{"formula": "thermal ALD of CoSi2 on Si-terminated CoSi2(111) from Co(iPr-amd)2, then SiH2I2", "case": "doses: 10 Pa for 2 s then 100 Pa for 10 s, with 5 s purges, iPr-amd: N,N'-diisopropylacetamidinate", "xc": "a mean-field microkinetic model on optB88-vdW//rev-vdW-DF2 (worse than guessing on published processes)", "remark": "this model missed its lab check; growth from the precursor alone may be false; the precursor already loosens a ligand as it lands; the model has no sink for the precursor's carbon, so any that stays limits growth; saturation is unsure, as dense layers rebuild the surface; no growth of CoSi2, with solid Si3N4 favoured; that may be false, as this functional puts deposition too far uphill; not yet steady; a gap in growth may be false, as a full layer can jam in the model", "net Co growth per cycle at 400 °C [atoms/nm²]": 0.027, "net Si growth per cycle at 400 °C [atoms/nm²]": 0.054}
{"formula": "thermal ALD of Co on Co(0001) from CoCp(CO)2, then O2, then CH3OH", "case": "doses: 10 Pa for 2 s then 100 Pa for 10 s then 100 Pa for 10 s, with 5 s purges", "xc": "a mean-field microkinetic model on optB88-vdW//rev-vdW-DF2 (worse than guessing on published processes)", "remark": "this model missed its lab check; the model has no sink for the precursor's carbon, so any that stays limits growth; saturation is unsure, as dense layers rebuild the surface; no growth of Co, with solid Co3O4 favoured; that may be false, as this functional puts deposition too far uphill", "net Co growth per cycle at 100 °C [atoms/nm²]": 0.00, "net Co growth per cycle at 200 °C [atoms/nm²]": 0.00}